| formula | space group | system | method | remark | distance between Ir and its nearest neighbor O in the +1 charge state [Å] | magnitude of the Ir displacement from its lattice site for defect charge +1 [Å] | distance between Ir and its nearest neighbor O in the 0 charge state [Å] | magnitude of the Ir displacement from its lattice site for defect charge 0 [Å] | distance between Ir and its nearest neighbor O in the -1 charge state [Å] | magnitude of the Ir displacement from its lattice site for defect charge -1 [Å] |
|---|---|---|---|---|---|---|---|---|---|---|
| anatase TiO2 | I41/amd | Ir on Ti's site | DD-RSH-CAM | this charge state isn't settled | 1.89 | 0.04 | 1.90 | 0.04 | 2.02 | 0.00 |